{"formula": "O vacancy with 2 N in place of 2 O beside it near the interface of amorphous Al2O3 on β-Ga2O3(-201)", "case": "1.1 Å into the amorphous Al2O3 from interface 1", "xc": "r²SCAN", "remark": "one site in one model; one charge is only metastable; the glass itself may hold the carrier; involves a charge at which two N have bonded as N2 or its anion; the defect moves or rebonds away from this site; includes a wider rearrangement of the stack; the same calculation in HSE06 missed its lab check", "transition level above valence band of β-Ga2O3 (+4/+3) [eV]": -0.02, "transition level above valence band of β-Ga2O3 (+4/+2) [eV]": -0.28}
{"formula": "O monovacancy close to the am-SiO2/beta-Ga2O3(010) heterointerface", "case": "5.8 Å into the amorphous SiO2 from interface 1, at a site bonded to 2 Si", "xc": "HSE", "remark": "one site in one model; a metastable level; this method missed its lab check", "transition level above valence band of β-Ga2O3 (+1/0) [eV]": 1.74, "transition level below conduction band of β-Ga2O3 (+1/0) [eV]": 2.45, "transition level above valence band of amorphous SiO2 (+1/0) [eV]": 2.03, "transition level below conduction band of amorphous SiO2 (+1/0) [eV]": 5.45}